- reaction IrCl(CO)₃* + AlH₃* → Ir(CO)₃* + AlH₃Cl* on the Al/Ir-terminated IrAl(110) surface: r2SCAN+rVV10//rev-vdW-DF2 (remark: the same calculation in rev-vdW-DF2 missed its lab check; a bond is so stretched that an adsorbate may be little more than its pieces; the path may rise further; the barrier may be far too high, as the path may not begin at the reactant's lowest pose; only an estimate, as no saddle converged) activation barrier from the separately adsorbed reactants 1.10 eV
- reaction RhF₆* + Si* → RhF₅* + SiF* on the Rh(111) surface: r2SCAN+rVV10//rev-vdW-DF2 (remark: the same calculation in rev-vdW-DF2 missed its lab check; the energy of spin polarization is rev-vdW-DF2's; the slab's lower magnetic state isn't used; the top lies below the separated reactants or products) activation barrier from the separately adsorbed reactants -0.01 eV
- reaction MoCl₅* + Al* → MoCl₄* + AlCl* on the Mo(110) surface: RPBE//rev-vdW-DF2 (remark: close to its periodic image, so may depend on the cell's size; only an estimate, as no saddle converged; further bonds break past the saddle) activation barrier from the separately adsorbed reactants 0.47 eV
- reaction Si2H6* + I* → SiH3SiH2* + HI* on Si-terminated TaSi2(10-12) precovered with 6.5 I per nm², 1.53 nm² cell: r2SCAN+rVV10//rev-vdW-DF2 (remark: the same calculation in rev-vdW-DF2 missed its lab check on clean surfaces' barriers; the surface itself rearranges; an adsorbed state may be short-lived; the barrier may be too high, as the path starts above the reactants' lowest state; the layer rearranges into a higher form than its reference, and a lower one may exist; the search may have missed a lower arrangement of the layer; only an estimate, as no saddle converged) activation barrier from the separately adsorbed reactants 2.85 eV, reverse activation barrier from the separately adsorbed products 2.08 eV